Q: What does r²SCAN+rVV10 give for the reaction 1/2 F2(g) → F(surface) on GaN (10-10) surface, bare before adsorption, with 12.2 × 10¹⁴ F atoms/cm² adsorbed (lateral cell area of 0.99 nm²) (remark: not checked against measurements; a rebuilt layer, which a real surface needn't reach)?
A: The mean differential reaction energy over the range from zero to this coverage is -3.27 eV and the mean energy of reaction for raising the coverage from 6.1 per nm² to this value is -3.20 eV.

Q: What does r²SCAN+rVV10//rev-vdW-DF2 give for *CH2C(O)CHCCHC → *CHC(O)CHCCHC + *H over Ru(0001) (remark: not checked against measurements)?
A: The reaction energy for separately adsorbed reactants and products is 0.20 eV.

Task: estimate the DFT (r2SCAN) result for CaPd2Si2 [I4/mmm] (structure optimized with r2SCAN).
Answer: average carrier speed at the Fermi level 6.48 ×10⁵ m/s

Q: What does rev-vdW-DF2 give for the elementary step SiF2I* + * → SiF2* + I* on TaSi2(10-12) with Si termination?
A: The Si-I separation at the saddle point for the dissociating bond is 3.58 angstrom, the magnitude of the imaginary vibrational wavenumber at the saddle point, slab kept rigid is 32 cm⁻¹, the net Bader charge of the adsorbate at the transition state is -0.52 e and the zero-point energy correction to the forward activation energy is -0.01 eV.

Task: estimate the DFT-PBEsol result for rutile TiO2 with 1 Ti replaced by Si in a supercell of 8 formula units ((110) film biaxially strained by +2%, P1 structure, indexed on the parent rutile cell with a ≤ b) (remark: the same calculation in r2SCAN+rVV10 missed its lab check; functionals disagree on how polar it is; for one orientation of the dopants; the cell is polar, so this may be a frozen ferroelectric's response; r2SCAN+rVV10 missed a lab check of how strain shifts anatase's soft mode; undoped rutile TiO2 comes out much too soft).
Answer: soft phonon frequency for polarization along a 151 cm⁻¹, polar soft-mode frequency ωSM along b 107 cm⁻¹, polar soft-mode frequency ωSM along c 34 cm⁻¹, fraction of the a-axis ionic permittivity due to the soft mode 0.11, ratio of the soft-mode dielectric strength to the ionic permittivity along b 0.38 and soft-mode fraction of the ionic dielectric constant along c 0.27

Task: estimate the transition-state theory on r²SCAN-D4//PBE0-D3(BJ) result for the gas-phase reaction Al(OMe)3 + H2S → Al(OMe)2(SH) + MeOH (remark: not checked against measurements; the saddle lies below the separated products; the reactants first form a complex; the barrier from the reactants' complex may be much higher).
Answer: base-10 logarithm of the per-molecule reaction rate in s⁻¹ at 200 °C and p(co-reactant) = 100 Pa 5.7, base-10 logarithm of the per-molecule reaction rate in s⁻¹ at 300 °C and p(co-reactant) = 100 Pa 5.7 and base-10 logarithm of the per-molecule reaction rate in s⁻¹ at 400 °C and p(co-reactant) = 100 Pa 5.2

Q: What does RPBE + defect scattering theory give for Ge on Al's site in RuAl [Pm-3m] (remark: not checked against measurements)?
A: The residual resistivity per atomic percent in the dilute limit is 0.370 μΩ cm per at.%.

Q: What does HSE06 on r²SCAN geometries give for an In atom (with a share of the trapped electrons; neighbours O at 2.18, 2.24, 2.40, 2.44 and 2.44 Å; nearest metal Ga at 2.64 Å; 4.46 Å from the defect) at interstitial H (charge -1; as a hydroxyl; nearest metals Ga at 2.4 Å, Zn at 2.6 Å, Ga at 2.6 Å, In at 2.7 Å and In at 2.9 Å) in a-InGaZnO4 (cooling rate 3 K/ps) (remark: such values missed their lab check, which had only other elements; a learned potential made the glass; metals trap two of the electrons, and in HSE06 such forms are almost never as stable as charge +1; includes a lasting rearrangement of the glass)?
A: The QCC C_Q for In-115 is -413 MHz and the EFG tensor asymmetry is 0.17.